First-principles data

Compound & Method & Remark & Result \\
\hline
potassium (110) in contact with fluorite-type thorium dioxide (111) & r2SCAN+rVV10 with HSE06 band edges & - & n-type SBH 1.04 eV \\
CuZn (110) in contact with TiO2-terminated cubic perovskite-type strontium titanate (001) & r2SCAN+rVV10 with HSE06 band edges & - & n-type SBH 0.39 eV \\
niobium diarsenide (001)/silver phosphate (110) & r2SCAN+rVV10 with HSE06 band edges & this method failed a lab check: a barrier's change between two metals on one substrate & n-type SBH 0.23 eV; p-type SBH 1.53 eV \\
radium (100)/AlGaAs2 (001) [zincblende (100)] & r2SCAN+rVV10 with HSE06 band edges & this method failed a lab check: a barrier's change between two metals on one substrate & n-type SBH 0.97 eV; p-type SBH 0.78 eV \\
Pt2Ga3 on InAlP2 (110) & r2SCAN with HSE06 band edges & this method failed its lab check & n-type SBH 1.26 eV; p-type SBH 0.97 eV \\
Ir4Si5 (001)/barium trisulfide (100) & r2SCAN+rVV10 with HSE06 band edges & this method failed a lab check: a barrier's change between two metals on one substrate & n-type SBH 0.80 eV; p-type SBH 1.66 eV \\
dysprosium on CdZnTe2 (001) & r2SCAN with HSE06 band edges & this method failed a lab check: a barrier's change between two contacts on one III–V crystal; this method failed a lab check: a barrier's change between two nitrides or other such compounds on Si or Ge; 4f levels left out & n-type SBH 0.46 eV; p-type SBH 1.02 eV \\
Ba0.7Hf0.3O0.79N0.34 gate dielectric on 4H-SiC & r2SCAN with hybrid band edges & a learned potential made the glass; this method failed a lab check: barrier for electrons & electron barrier from 4H-SiC into Ba0.7Hf0.3O0.79N0.34 -0.431 eV \\
niobium (110)/rhodium trifluoride (10-11) & r2SCAN+rVV10 with HSE06 band edges & this method failed a lab check: a barrier's change between two metals on one substrate & n-type SBH 1.09 eV; p-type SBH 2.11 eV \\
ScPt (110)/calcium metaantimonate (11-20) & r2SCAN+rVV10 with HSE06 band edges & this method failed a lab check: a barrier's change between two metals on one substrate & n-type SBH 0.54 eV; p-type SBH 4.26 eV \\
BaSi on β-Ga2O3(001) & r2SCAN with HSE06 band edges & this method failed its lab check & n-type SBH -0.04 eV; p-type SBH 4.23 eV \\
palladium hydride on aluminum antimonide (001) & r2SCAN with HSE06 band edges & this method failed its lab check & n-type SBH 1.11 eV; p-type SBH 0.46 eV \\